Computed values

Task: estimate the GGA-PBE result for VO2 [P4_2/mnm, No. 136] (at the lattice parameters of NbO2).
Answer: average nearest-neighbor distance 1.943 Å and mean bond length between the V site and its 6 nearest neighbours 2.037 Å

Q: What does GGA-PBEsol give for rutile GeO2 [P42/mnm] (-3.6% uniaxial strain along [001], other dimensions held)?
A: The average nearest-neighbor distance is 1.850 Å, the shortest O nearest-neighbour distance is 1.850 Å and the distance from O to its farthest first-shell neighbor is 1.911 Å.

Task: estimate the GGA-PBE result for Sr2ScTaO6 [Amm2, No. 38] (at the lattice parameters of Ba2ScTaO6).
Answer: average nearest-neighbor distance 2.134 Å and mean bond length between the Sr site and its 12 nearest neighbours 2.968 Å

Task: estimate the GGA-PBE result for AgBiO2 [C2/c] (on the lattice of NaBiO2).
Answer: average nearest-neighbor distance 2.225 Å and mean bond length between the Ag site and its 6 nearest neighbours 2.581 Å

Task: estimate the GGA-PBE result for MoSn3S8 [R-3m, No. 166] (under biaxial strain of -3.6% in the (11-20) plane, other dimensions fixed).
Answer: average nearest-neighbor distance 2.494 Å, shortest Mo nearest-neighbour distance 2.433 Å and distance from Mo to its farthest first-shell neighbor 2.442 Å

Task: estimate the r²SCAN result for Zr5CN4 [I4/m, No. 87] (remark: doubtful).
Answer: average nearest-neighbor distance 2.293 Å and lattice parameter a 7.301 Å

Task: estimate the rev-vdW-DF2 result for trigonal Ge2Sb2Te5 (shear strain of +3.6% between the [0001] and [1-100] directions).
Answer: average nearest-neighbor distance 2.973 Å, shortest Ge nearest-neighbour distance 2.951 Å and distance from Ge to its farthest first-shell neighbor 3.018 Å

Task: estimate the GGA-PBE result for BiSb [P2_1/m, No. 11] (-3% [001] uniaxial strain, lateral dimensions fixed).
Answer: average nearest-neighbor distance 2.977 Å, shortest Bi nearest-neighbour distance 3.018 Å and distance from Bi to its farthest first-shell neighbor 3.482 Å

Q: What does GGA-PBEsol give for KSn2AsBr2 [P-6m2, No. 187] (shear strain of +2.4% between the [0001] and [11-20] directions)?
A: The average nearest-neighbor distance is 3.042 Å, the shortest Sn nearest-neighbour distance is 2.927 Å and the distance from Sn to its farthest first-shell neighbor is 3.353 Å.

Q: What does GGA-PBEsol give for a sheet of ordered ZrPCl0.5Br0.5 (isotropic in-plane strain of -1%)?
A: The average nearest-neighbor distance is 2.618 Å, the separation of the outermost nuclei along the surface normal is 7.452 Å, the shortest Br nearest-neighbour distance is 2.844 Å and the distance from Br to its farthest first-shell neighbor is 2.844 Å.

Q: What does GGA-PBE give for Sn4Ge3 [C2/m, No. 12] (under biaxial strain of +2.4% in the (010) plane, other dimensions fixed)?
A: The average nearest-neighbor distance is 2.938 Å, the shortest Sn nearest-neighbour distance is 2.968 Å and the distance from Sn to its farthest first-shell neighbor is 3.950 Å.

Q: What does GGA-PBEsol give for PtCu3 [C2/m, No. 12] (shear strain of +6.75% between the [100] and [010] directions)?
A: The average nearest-neighbor distance is 2.480 Å, the shortest Pt nearest-neighbour distance is 2.537 Å and the distance from Pt to its farthest first-shell neighbor is 2.721 Å.

Q: What does GGA-PBEsol give for a sheet of LiGaTe2 (remark: doubtful)?
A: The average nearest-neighbor distance is 2.725 Å and the mean bond length between the Li site and its 4 nearest neighbours is 2.763 Å.

Task: estimate the r²SCAN result for Nb2SiN [P4/mmm, No. 123] (shear strain of +0.75% between the [110] and [001] directions).
Answer: average nearest-neighbor distance 2.390 Å, shortest Si nearest-neighbour distance 2.390 Å and distance from Si to its farthest first-shell neighbor 2.430 Å

Q: What does GGA-PBEsol give for CaPbGe2O6 [P4/mmm, No. 123] (at the lattice parameters of SrPbGe2O6)?
A: The average nearest-neighbor distance is 2.067 Å and the mean bond length between the Ca site and its 12 nearest neighbours is 2.678 Å.

Task: estimate the GGA-PBE result for a sheet of ordered Hf0.5Zr0.5S2 (+3% in-plane uniaxial strain perpendicular to the shortest lattice vector, other dimensions fixed).
Answer: average nearest-neighbor distance 2.569 Å, separation of the outermost nuclei along the surface normal 2.845 Å, shortest Zr nearest-neighbour distance 2.576 Å and distance from Zr to its farthest first-shell neighbor 2.606 Å